an isolated slab with 6 metal-atom layers built from bulk P42/nmc Hf0.5Zr0.5O2 in the (101) orientation (indexed on a 3.6 × 3.6 × 5.2 Å cell, Hf and Zr in alternate planes, 1×2 cell, bare) was studied in PBEsol on r2SCAN+rVV10 geometries (remark: not checked against measurements; it may have no barrier to the lower form; only metastable), where its specific surface energy (mean of both faces) equals 1.19 J/m², its total energy relative to the bulk m-phase (P21/c) equals 385.9 meV per cation and its unsigned vacuum potential jump ΔV_vac between opposite faces equals 0.04 eV. Within optB88-vdW//rev-vdW-DF2, the step SiH2Cl2* → SiHCl2* + H* on EtCp-precovered CoSi(100) (Co/Si termination, 1.9 EtCp nm⁻²) (1.56 nm² cell) (remark: the same calculation in rev-vdW-DF2 missed its lab check on clean surfaces' barriers) is found to have a reverse reaction barrier with respect to separately adsorbed products of 0.00 eV and a transition-state level on the energy profile, with the gas-phase reactant as zero of -1.51 eV.